Task: estimate the PBEsol+U result for alpha-nickel(II) molybdate.
Answer: electronic permittivity 4.78, ionic permittivity 5.42, refractive index 2.19, birefringence 0.117, reflectance below the gap 0.139 and electronic polarisability 9.82 Å³ per formula unit

Q: What does r²SCAN+U+rVV10 and PBEsol+U give for VS$_{2}$ (vanadium(IV) sulfide) (space group Fmm2)?
A: The electronic permittivity is 16.6, the ionic permittivity is 0.09, the refractive index is 4.07, the birefringence is 1.929, the reflectance below the gap is 0.367 and the electronic polarisability is 10.8 Å³ per formula unit.

Q: What does r²SCAN give for Ag$_{5}$MgSbO$_{6}$ (space group P-31c)?
A: The electronic permittivity is 6.65, the ionic permittivity is 5.34, the refractive index is 2.58, the birefringence is 0.015, the reflectance below the gap is 0.195 and the electronic polarisability is 27.0 Å³ per formula unit.

Q: What does HSE give for ZnCo(PO$_{4}$)(OH) (space group P-1)?
A: The electronic permittivity is 2.69, the refractive index is 1.64, the birefringence is 0.039, the reflectance below the gap is 0.059 and the electronic polarisability is 9.15 Å³ per formula unit.

Task: estimate the r²SCAN result for BaBAsO5 (space group P3121).
Answer: electronic permittivity 2.94, ionic permittivity 5.65, refractive index 1.72, birefringence 0.031, reflectance below the gap 0.069 and electronic polarisability 10.3 Å³ per formula unit

Q: What does HSE give for YAg$_{2}$SbS$_{4}$ (space group P2/m)?
A: The electronic permittivity is 10.5, the refractive index is 3.24, the birefringence is 0.437, the reflectance below the gap is 0.279 and the electronic polarisability is 31.0 Å³ per formula unit.

Task: estimate the r²SCAN and r²SCAN+rVV10 result for PbCN$_{2}$ (lead carbodiimide) (space group Pnma).
Answer: electronic permittivity 5.75, ionic permittivity 30.2, refractive index 2.40, birefringence 0.661, reflectance below the gap 0.169 and electronic polarisability 9.08 Å³ per formula unit

Task: estimate the HSE result for LiTbO$_{2}$ (space group Pnma).
Answer: electronic permittivity 3.42, refractive index 1.85, birefringence 0.103, reflectance below the gap 0.089 and electronic polarisability 5.37 Å³ per formula unit

Q: What does HSE give for LaV$_{3}$O$_{9}$ (space group C222$_{1}$)?
A: The electronic permittivity is 3.46, the refractive index is 1.86, the birefringence is 0.119, the reflectance below the gap is 0.090 and the electronic polarisability is 22.6 Å³ per formula unit.

Q: What does HSE give for C$_{5}$H$_{5}$N$_{2}$NaO$_{4}$ (space group P-1)?
A: The electronic permittivity is 2.83, the refractive index is 1.68, the birefringence is 0.504, the reflectance below the gap is 0.065 and the electronic polarisability is 15.7 Å³ per formula unit.

Q: What does HSE give for Rb$_{2}$RhF$_{6}$ (space group P-3m1)?
A: The electronic permittivity is 2.37, the refractive index is 1.54, the birefringence is 0.030, the reflectance below the gap is 0.045 and the electronic polarisability is 10.8 Å³ per formula unit.

Q: What does r²SCAN give for Sr$_{3}$In$_{2}$O$_{5}$F$_{2}$ (space group I4/mmm) (remark: has imaginary modes)?
A: The electronic permittivity is 3.30, the refractive index is 1.82, the birefringence is 0.088, the reflectance below the gap is 0.084, the electronic polarisability is 19.2 Å³ per formula unit and the highest polar longitudinal frequency is 732 cm-1.

Q: What does HSE give for BiAlO$_{3}$ (space group Pcca)?
A: The electronic permittivity is 4.20, the refractive index is 2.05, the birefringence is 0.101, the reflectance below the gap is 0.118 and the electronic polarisability is 8.22 Å³ per formula unit.

Q: What does r²SCAN and r²SCAN+rVV10 give for ZnGa$_{2}$Te$_{2}$S$_{2}$ (space group P1)?
A: The electronic permittivity is 7.41, the ionic permittivity is 3.09, the refractive index is 2.72, the birefringence is 0.191, the reflectance below the gap is 0.214 and the electronic polarisability is 28.7 Å³ per formula unit.

Q: What does HSE give for hexagonal dilithium peroxide (space group P6$_{3}$/mmc)?
A: The electronic permittivity is 2.73, the refractive index is 1.65, the birefringence is 0.271, the reflectance below the gap is 0.060 and the electronic polarisability is 2.78 Å³ per formula unit.

Q: What does r²SCAN give for Cu$_{2}$Ga$_{2}$TeSe$_{3}$ (space group C2)?
A: The electronic permittivity is 10.2, the ionic permittivity is 2.35, the refractive index is 3.20, the birefringence is 0.050, the reflectance below the gap is 0.274 and the electronic polarisability is 33.4 Å³ per formula unit.

Q: What does r²SCAN+U and HSE06 give for Al$_{4}$VO$_{7}$ (space group Cmcm)?
A: The electronic permittivity is 2.89, the ionic permittivity is 3.52, the refractive index is 1.70, the birefringence is 0.035, the reflectance below the gap is 0.067 and the electronic polarisability is 12.7 Å³ per formula unit.

Q: What does r²SCAN give for In$_{6}$MoO$_{12}$ (space group R-3)?
A: The electronic permittivity is 5.19, the ionic permittivity is 67.8, the refractive index is 2.28, the birefringence is 0.081, the reflectance below the gap is 0.152 and the electronic polarisability is 32.5 Å³ per formula unit.

Task: estimate the r²SCAN+U+rVV10 and HSE06 result for NiRh$_{2}$F$_{12}$ (space group P-1).
Answer: electronic permittivity 3.22, ionic permittivity 1.72, refractive index 1.79, birefringence 0.034, reflectance below the gap 0.081 and electronic polarisability 18.4 Å³ per formula unit

Task: estimate the r²SCAN and r²SCAN+rVV10 result for RbSm$_{2}$CuSe$_{4}$ (space group Cmcm).
Answer: electronic permittivity 6.64, ionic permittivity 7.93, refractive index 2.58, birefringence 0.230, reflectance below the gap 0.194 and electronic polarisability 33.6 Å³ per formula unit

Task: estimate the r²SCAN and r²SCAN+rVV10 result for inverse perovskite Sr$_{3}$GeO (space group Pnma).
Answer: electronic permittivity 11.4, ionic permittivity 14.7, refractive index 3.38, birefringence 0.028, reflectance below the gap 0.296 and electronic polarisability 23.6 Å³ per formula unit

Task: estimate the r²SCAN result for AgReO4 (space group I41/a).
Answer: electronic permittivity 4.28, ionic permittivity 3.93, refractive index 2.07, birefringence 0.003, reflectance below the gap 0.121 and electronic polarisability 10.4 Å³ per formula unit

Q: What does HSE give for MgNi$_{2}$TeO$_{6}$ (space group P2$_{1}$/c)?
A: The electronic permittivity is 3.92, the refractive index is 1.98, the birefringence is 0.085, the reflectance below the gap is 0.108 and the electronic polarisability is 12.3 Å³ per formula unit.

Q: What does HSE give for Al4Mn3YO12 (space group No. 204)?
A: The electronic permittivity is 4.31, the refractive index is 2.08, the birefringence is 0.000, the reflectance below the gap is 0.122 and the electronic polarisability is 23.1 Å³ per formula unit.